DFT results

ordered Sn0.25Si0.75O2 (P3, no. 143), ε_biax = +3% in the (0001) plane / DFT (r2SCAN) / me*: 0.76 m0
Cs2HBr (P4/mmm, no. 123) / DFT-PBE / me*: 0.40 m0
ordered Ge0.1Si0.9 (R3m, no. 160), +1% uniaxial deformation along [1-100] / DFT-PBE (remark: doubtful: the k-points may have missed a band edge, or a crossing of bands) / me*: 0.28 m0
ordered W0.5Mo0.5Te2 (P-6m2, no. 187), ε_biax = +1.5% in the (0001) plane / DFT (LDA) (remark: doubtful) / me*: 0.50 m0
cubic diamond (carbon), ε_biax = -1% in the (001) plane / PBE+D4 / me*: 0.39 m0 [measured: unstrained C (diamond, Fd-3m): electron mass = 0.386 m_e (single crystal, conductivity, time-resolved cyclotron resonance)]
half-Heusler ScPtSb (F-43m, no. 216) / DFT (r2SCAN) / me*: 1.11 m0
CdS (cadmium sulfide) (P63mc, no. 186) / DFT (r2SCAN) / me*: 0.15 m0 [measured: CdS (wurtzite, zincblende): electron mass = 0.21 m_e (300 K)]
MgGeSi2O7 (C2, no. 5) / DFT-PBEsol / me*: 0.44 m0
MoSSe, sheet, +1.5% uniaxial strain in its plane, at right angles to a shortest lattice vector / DFT-PBEsol / me*: 0.51 m0
Cu2CaSiTe4 (I-42m, no. 121) / DFT-PBE / me*: 0.54 m0
ordered Hg0.2Mg0.8Te (I-4, no. 82) / LAK / me*: 0.23 m0
ZrSi4GeN8 (I-4, no. 82), ε_biax = +0.8% in the (001) plane / DFT-PBE / me*: 0.46 m0